First-principles data

clean SrO-terminated tetragonal SrTiO<sub>3</sub>(001) surface after substitution of 7.4 O nm⁻² by 2 Cl each, reaction O(surface) + Cl2(g) → 2 Cl(surface) + 1/2 O2(g), surface area of 1.21 nm² per cell by HSE06//r²SCAN+rVV10 (remark: not checked against measurements; a rebuilt layer, which a real surface needn't reach) → mean reaction energy between zero coverage and this coverage -1.33 eV
GaN(0001) with 75% of the surface Ga atoms terminated by NH<sub>2</sub> and 25% by NH<sub>3</sub>, after adsorption of 3.8 HF/nm², reaction HF(g) → HF(surface, split or whole), surface area of 1.05 nm² per cell by RPA@PBEsol//r²SCAN+rVV10 (remark: not checked against measurements; the polar slab has an unscreened field) → mean reaction energy between zero coverage and this coverage -1.33 eV
initially bare Mo(211), after adsorbing 6.2 N per nm², reaction N(g) → N(surface), 0.97 nm² cell by RPBE//r²SCAN+rVV10 (remark: r2SCAN+rVV10 missed its lab check; r2SCAN+rVV10's magnetism here may be an artefact) → mean reaction energy between zero coverage and this coverage -6.19 eV
initially bare Si(100), with buckled dimers (p(2×2)), after adsorbing 6.8 N per nm², reaction 1/2 N2(g) → N(surface), 1.18 nm² cell by r²SCAN+rVV10 (remark: this method missed its lab check on metals; a rebuilt layer, which a real surface needn't reach) → mean reaction energy between zero coverage and this coverage -1.41 eV, average reaction energy from 3.4 per nm² to this coverage -1.37 eV
Cl/Rh(100) with 13.9 Cl atoms nm⁻² adsorbed on the originally clean surface, reaction HCl(g) → Cl(surface) + 1/2 H2(g), surface area of 1.15 nm² per cell by r²SCAN+rVV10 (remark: this method missed its lab check; a rebuilt layer, which a real surface needn't reach; its electronic state is in doubt; r2SCAN+rVV10's magnetism here may be an artefact) → mean reaction energy between zero coverage and this coverage -0.72 eV
Ge(100)-p(2×2) + 9.4 Cl/nm², adsorbed on the bare buckled-dimer surface, reaction 1/2 Cl2(g) → Cl(surface), surface area of 1.28 nm² per cell by RPBE//r²SCAN+rVV10 (remark: r2SCAN+rVV10 missed its lab check on metals; a rebuilt layer, which a real surface needn't reach) → mean reaction energy between zero coverage and this coverage -1.38 eV, average reaction energy from 7.8 per nm² to this coverage -0.78 eV
F/Ag(100) with 3.0 F atoms nm⁻² adsorbed on the originally clean surface, reaction HF(g) → F(surface) + 1/2 H2(g), surface area of 1.33 nm² per cell by RPBE//r²SCAN+rVV10 (remark: r2SCAN+rVV10 missed its lab check) → mean reaction energy between zero coverage and this coverage 0.36 eV
initially bare α-Al2O3(1-102), after replacing 4.1 O per nm² by S, reaction O(surface) + 1/2 S2(g) → S(surface) + 1/2 O2(g), surface area of 1.22 nm² per cell by RPBE//r²SCAN+rVV10 (remark: not checked against measurements) → mean reaction energy between zero coverage and this coverage 2.27 eV
4H-SiC(11-20), clean before adsorbing 7.5 S nm⁻², reaction H2S(g) → S(surface) + H2(g), surface area of 1.07 nm² per cell by RPBE//r²SCAN+rVV10 (remark: r2SCAN+rVV10 missed its lab check on metals) → mean reaction energy between zero coverage and this coverage -0.98 eV
initially bare W(110), after adsorbing 3.5 I per nm², reaction 1/2 I2(g) → I(surface), 0.85 nm² cell by r²SCAN+rVV10 (remark: this method missed its lab check) → mean reaction energy between zero coverage and this coverage -2.73 eV, average reaction energy from 1.2 per nm² to this coverage -2.71 eV
initially bare GaAs(110), after adsorbing 0.7 HBr per nm², reaction HBr(g) → HBr(surface, split or whole), 1.35 nm² cell by r²SCAN+rVV10 (remark: this method missed its lab check on metals) → mean reaction energy between zero coverage and this coverage -1.46 eV
HCl-adsorbed anatase TiO<sub>2</sub>(001) (5.5 HCl/nm², initially bare), reaction HCl(g) → HCl(surface, split or whole), surface area of 1.28 nm² per cell by rev-vdW-DF2//r²SCAN+rVV10 (remark: not checked against measurements; a rebuilt layer, which a real surface needn't reach; the starting surface has a lower form) → mean reaction energy between zero coverage and this coverage -1.33 eV, average reaction energy from 3.1 per nm² to this coverage -0.81 eV
C54-TiSi<sub>2</sub>(001), restructured from the clean surface, after adsorbing 11.5 F per nm², reaction 1/2 F2(g) → F(surface), surface area of 1.57 nm² per cell by r²SCAN+rVV10 (remark: not checked against measurements; a rebuilt layer, which a real surface needn't reach) → mean reaction energy between zero coverage and this coverage -4.43 eV, average reaction energy from 7.7 per nm² to this coverage -4.36 eV
bare NbN(100) following hydrogen adsorption, 7.7 × 10¹⁴ cm⁻² H added, reaction 1/2 H2(g) → H(surface), surface area of 0.78 nm² per cell by r²SCAN+rVV10 (remark: not checked against measurements; a rebuilt layer, which a real surface needn't reach) → mean reaction energy between zero coverage and this coverage -0.10 eV, average reaction energy from 5.2 per nm² to this coverage -0.17 eV
Cl/Ru(10-10) with 1.1 Cl atoms nm⁻² adsorbed on the originally clean surface, reaction Cl(g) → Cl(surface), surface area of 0.92 nm² per cell by rev-vdW-DF2//r²SCAN+rVV10 (remark: r2SCAN+rVV10 missed its lab check; its electronic state is in doubt; r2SCAN+rVV10's magnetism here may be an artefact) → mean reaction energy between zero coverage and this coverage -4.04 eV